formula & symmetry & case & theory & remark & result \\
\hline
Si(111):H & - & reaction SnH4(g) + H* → SnH3* + H2(g) (exchange with a surface group; the molecule's Sn atom gives one of its own H atoms to the leaving group, and takes the surface's) at a surface Si atom, in-plane supercell area of 1.15 nm² & transition-state theory on HSE06-D3(BJ)//r²SCAN+rVV10 with a ωB97M-V cluster correction & not checked against measurements & decadic logarithm of the rate of passage over the barrier (s⁻¹ per empty site) starting from gas at 1 Torr and 400 °C -10.4; decadic logarithm of the rate of passage over the barrier (s⁻¹ per empty site) starting from gas at 1 Torr and 600 °C -6.8; decadic logarithm of the rate of passage over the barrier (s⁻¹ per empty site) starting from gas at 1 Torr and 800 °C -4.5; decadic logarithm of the rate of passage over the barrier (s⁻¹ per empty site) starting from gas at 1 Torr and 1000 °C -2.9; log10 of the rate constant (s⁻¹) for reaction from the adsorbed state at 400 °C -3.1 \\
clean rutile GeO$_2$(110) slab & - & ordered monolayer of the thiol C4H10S (R-SH → RS* + H*, R = butyl, H* on a surface anion), 2-molecule cell, 3.74 molecules/nm² & rev-vdW-DF2 & not checked against measurements; sensitive to the slab's thickness & ΔE$_{rxn}$ per molecule (vs uncoated surface + gas, negative if favourable) -1.44 eV; area-normalized reaction energy with respect to the uncoated substrate and the vapor (negative values favorable) -5.4 eV/nm² \\
an adatom of Al on the Se face on free-standing monolayer MoSSe (Janus 2H) & - & - & dielectric-dependent range-separated hybrid r²SCAN & a charge is only barely stable; such values missed their lab check & (0/-) level relative to the valence band maximum 2.56 eV; (0/-) level's depth below the conduction band minimum 0.04 eV; position of the 0/-1 defect transition level relative to E$_{vac}$ -3.78 eV \\
reaction in water with HF and Si(OH)$_3$(Si(GeH$_3$)$_3$) as reactants and SiF(OH)$_3$ and SiH(GeH$_3$)$_3$ as products & - & non-ionized species at 1 mol·L⁻¹ in pure water, solvent not modeled explicitly & DLPNO-CCSD(T)/CBS//B3LYP-D4 plus ωB97M-V/SMD solvation & checked against only a few measurements; the continuum hydrates HF too weakly & ΔG at 25 °C -147.7 kJ mol⁻¹ \\
decomposition of adsorbed SiHOCH(CH$_3$)$_2$ to adsorbed CH$_3$CH(CH$_3$)O and adsorbed SiH on Si/Ti-terminated Ti$_5$Si$_3$(0001) & - & - & rev-vdW-DF2 & this method missed its lab check; the program warned about an electronic state; the barrier may be too low, as DFT didn't follow the whole path & E$_a$ from the adsorbed reactant 0.36 eV \\
the reaction Mo((CH3)3CN)2Cl2* → Mo((CH3)3CN)2Cl* + Cl* on Mo(110) precovered with 11.4 Si per nm² & - & 1.75 nm² cell & r²SCAN+rVV10//rev-vdW-DF2 & the same calculation in rev-vdW-DF2 missed its lab check on clean surfaces' barriers; the surface itself rearranges; an adsorbed state may be short-lived & E$_a$ from the adsorbed reactant 0.32 eV \\
a-InGaZnO (In:Ga:Zn = 3:1:1) & - & O atom (bonded to 3 In and 1 Ga at 1.89 to 2.40 Å), non-defective cell, melt-quench realization 6 & LAK on r²SCAN geometries & such values missed their lab check; a learned potential made the glass & ¹⁷O QCC (C_Q) -2.94 MHz \\
surface reaction CoH(PF$_3$)$_2$_ads → Co(PF$_3$)$_2$_ads + H_ads on CoSi$_2$(110), Co/Si termination & - & - & rev-vdW-DF2 & - & r(Co···H) of the scissile bond in the transition structure 2.39 Å; ν$_{imag}$ of the transition state (magnitude, slab frozen) 479 cm^-1; net adsorbate charge at the transition state from Bader analysis -0.54 e; ΔZPE‡ (forward) -0.05 eV \\
a-InGaZnO (In:Ga:Zn = 3:2:1) & - & O atom (bonded to 3 In and 1 Ga; 2.99 Å from the defect) at interstitial H (charge -1; as a hydroxyl; nearest metals In at 2.6 Å, Zn at 2.6 Å, In at 2.7 Å, Ga at 2.8 Å and Ga at 3.0 Å) & r2SCAN & such values missed their lab check; a learned potential made the glass; it may ionize in a larger cell; metals trap two of the electrons, and in HSE06 such forms are almost never as stable as charge +1 & ¹⁷O QCC (C_Q) 2.42 MHz; electric field gradient asymmetry parameter 0.27 \\
cubic Y$_2$O$_3$ & - & fluorine on the oxygen site complexed with fluorine on the oxygen site (F$_{\mathrm{O}}$–F$_{\mathrm{O}}$), charge -1, spin 1/2, about C1 symmetry, nucleus: O with 4 Y at 2.22 to 2.28 Å, 3.97 Å from the atom with the most spin & r²SCAN on HSE06 geometries & - & N↑ − N↓ in the atom's Voronoi cell 0.063 electrons \\
product complex of the gas-phase abstraction Mo(PhMe)2 + OH → Mo(cyclo[C(CH2)CHCHCHCHCH])(PhMe) + H2O & - & in the doublet electronic state & PW6B95-D3(BJ)//ωB97X-D3(BJ) & not checked against measurements & ΔH(298 K) relative to separated reactants -142.4 kJ mol⁻¹ \\
O-precovered Ru(10$\bar{1}$5) (8.9 O per nm²) with adsorbed Ru(CH$_2$CHCHCH$_2$) & - & in-plane cell area 1.35 nm² & rev-vdW-DF2 & this method missed its lab check on clean surfaces; the layer rearranges into a higher form than its reference, and a lower one may exist; the search may have missed a lower arrangement of the layer; it binds differently on the clean surface & ΔΔE_ads vs. clean surface (positive = weaker binding) 1.40 eV \\
Al(CH3CH(CH2)CH3)2I adsorbed on Al/Cu-terminated θ-CuAl2(101) & - & - & rev-vdW-DF2 & some starts fell apart, so it may be short-lived & shortest Al-Al bond length at the adsorbate/surface interface 2.67 Å; d$_{min}$(Al–Cu), adsorbate Al to surface Cu 2.94 Å; d$_{min}$(I–Al), adsorbate I to surface Al 2.76 Å; d$_{min}$(I–Cu), adsorbate I to surface Cu 2.95 Å; Al-C bond length of the adsorbed species 1.99 Å; longest C–C bond in the adsorbed species 1.54 Å \\
wurtzite GaN & P63mc & W on Ga's site, charge +2, spin 1/2, about Cs symmetry, nucleus: W with 4 N at 1.91 to 1.94 Å, part of the defect and with the most spin & PBEsol on HSE06 geometries & transition-metal guests' couplings missed their lab check; the orbital term is left out, and may be large; the isotropic part lacks core polarization & b(¹⁸³W) (hyperfine tensor with A∥ = a + 2b) 27.9 MHz \\
substitutional Ti on Sc sites at the Al$_3$Sc(111)/TaN(0001) interface (WC-type TaN, N-terminated) & - & areal solute density 1/0.87 nm⁻², commensurate 1:4 surface cells, θ = 0°, ε(TaN) = -1.6%, -1.6% & r2SCAN & not checked against measurements; an idealized interface, with no sites tried inside the TaN; the conductor would break within itself first; the fracture surfaces are metastable & E$_{FS}$^seg, bulk Al$_3$Sc substitutional site to Al$_3$Sc fracture surface (negative if bound) -0.25 eV \\
rutile SnO$_2$ & #136 & nickel on the tin site (Ni$_{\mathrm{Sn}}$), charge -2, spin 1, about D2h symmetry, nucleus: Sn with 6 O at 2.01 to 2.10 Å, 3.14 Å from the atom with the most spin, mean of 2 alike & PBEsol on HSE06 geometries & not a gapped ground state in this method; the isotropic part lacks core polarization & a$_{iso}$(¹¹⁹Sn) 165 MHz; axial component b of the tin-119 hyperfine tensor (A∥ = A$_{iso}$ + 2b) 1.61 MHz \\
a-InGaZnO (In:Ga:Zn = 2:1:3) & - & In atom (with a share of the trapped electrons; neighbours O at 2.16, 2.17 and 2.19 Å; nearest metal Zn at 2.62 Å; 4.66 Å from the defect) at interstitial H (charge -1; as a hydroxyl; nearest metals Zn at 2.1 Å, Zn at 2.3 Å, Zn at 2.4 Å, In at 2.5 Å and In at 2.7 Å) & r²SCAN ΔSCF & not checked against measurements; a learned potential made the glass; the structure isn't a minimum in HSE06; metals trap two of the electrons, and in HSE06 such forms are almost never as stable as charge +1; includes a lasting rearrangement of the glass; without the cell's charged background, about 0.2 eV higher per unit of positive charge & indium 3d core-level binding energy minus its mean value in the film without defects -0.21 eV \\
bare GaSb(110) & - & etch step CH3Cl(g) → CH3 (on 1 Sb) + Cl (on 1 Ga) (CH3Cl breaking its C-Cl bond), 1.58 nm² cell & r²SCAN+rVV10 & its k-points omit Γ, so the gap may be too wide & highest occupied level of the slab relative to the vacuum level before reaction -5.12 eV; LUMO level of the slab before the etch step (E$_{vac}$ = 0) -3.79 eV \\
CF adsorbed on the clean m-ZrO$_2$($\bar{1}$11) surface & - & associative (non-dissociative) adsorption at 0.75 nm⁻² & RPBE-D3//r²SCAN+rVV10 & not checked against measurements; at best metastable, as a reacted form is lower in r2SCAN+rVV10; a bond of the surface opens & energy of adsorption, negative when adsorption is favorable -2.29 eV \\
cubic BAs & - & carbon on the arsenic site complexed with a hydrogen interstitial defect (C$_{\mathrm{As}}$–H$_{\mathrm{i}}$), charge 0, C3v symmetry, atom: the defect's H, with 1 C and 1 B as neighbours & r2SCAN & - & largest wavenumber from the one-atom partial Hessian (rest of the lattice frozen) 1826 cm^-1; ν̃_E (intermediate-stiffness axis, all other atoms fixed) 771 cm^-1; single-atom vibrational frequency in the softest direction with all other atoms frozen 768 cm^-1 \\
monoclinic HfO2 & P21/c & Bi on Hf's site, charge 0, spin 1/2, about C1 symmetry, nucleus: Bi with 7 O at 2.12 to 2.41 Å, part of the defect and with the most spin & r²SCAN on HSE06 geometries & this charge is never the stable one & N↑ − N↓ in the atom's Voronoi cell 0.225 electrons \\
α-Al$_2$O$_3$ & - & sodium on the aluminum site (Na$_{\mathrm{Al}}$), charge -1, spin 1/2, about C1 symmetry, nucleus: Al with 6 O at 1.78 to 2.03 Å, 1.96 Å from the atom with the most spin & r²SCAN on HSE06 geometries & - & N↑ − N↓ in the atom's Voronoi cell -0.006 electrons \\
Sb substituted for one Si atom 0.6 Å below the Si-terminated hexagonal MoSi$_2$(10$\bar{1}$1) surface & - & - & rev-vdW-DF2 & - & Sb height above the topmost atoms of the clean surface 0.01 Å; off-site relaxation distance of antimony 0.59 Å; d$_{min}$(Sb–Si) 2.75 Å; d$_{min}$(Sb–Mo) 2.83 Å; Bader charge on Sb 0.03 e; maximum atomic displacement d$_{max}$ in the host 0.09 Å \\
methyl-terminated OSG (SiCOH) with Me/Si = 1.0 (Si$_{22}$C$_{22}$O$_{33}$H$_{66}$ cell) & - & reaction Si-CH3 + HBr → Si-Br + CH4 of one molecule with one Si-CH3 bond, bond with the minimum transition-state energy among those sampled & rev-vdW-DF2 on r²SCAN+rVV10 geometries & barely checked against measurements; the glass is a bond-switching model; probably about 0.2 eV too low, to judge by coupled cluster on molecules & E$_a$ (from the molecule's lowest state next to the bond) 1.31 eV \\